| formula | space group | case | method | remark | result |
|---|---|---|---|---|---|
| Mg5Te4S | I-4m2, no. 119 | - | r²SCAN+rVV10 and r²SCAN | signs depend on the cell's orientation | piezoelectric stress coefficient (e15) -0.18 C/m²; piezoelectric stress coefficient (e31) -0.22 C/m² |
| BaSc2S4 | Pnma, no. 62 | - | DFT (r2SCAN) | - | mean phonon frequency (Ba) 97 cm-1; mean phonon frequency (Sc) 203 cm-1; mean phonon frequency (S) 227 cm-1 |
| AgSi2BO6 | C2/c | at 600 K | DFT (r2SCAN) | - | lattice thermal conductivity within one 100 nm grain (a) 2.5 W/(m K); lattice thermal conductivity within one 100 nm grain (b) 1.8 W/(m K); lattice thermal conductivity within one 100 nm grain (c) 3.5 W/(m K) |
| MgGaAlTe4 | I-4, no. 82 | - | r²SCAN+rVV10 | without LO-TO splitting | highest zone-center phonon 317 cm⁻¹ |